With r2SCAN+rVV10, we obtain for Sr10Bi3Sb3 [P-62m] a total magnetic moment per atom of 0.1 μB/atom.

Calculations on Ce5NpN6 [C2/m, no. 12] with DFT (r2SCAN) yield a modulus of the Ce atomic spin moment with SO coupling of 0.60 μ_B, a modulus of the Np atomic spin moment with SO coupling of 2.65 μ_B and a net spin moment with SOC of 6.61 μB per formula unit.

With r2SCAN+rVV10, we obtain for C6H26N4O10S2 [P-1] a computed bandgap of 6.2 eV.

Calculations on La3Mg3PdAu2 [P-62m, no. 189] with DFT (r2SCAN) yield a bulk modulus K of 62 GPa.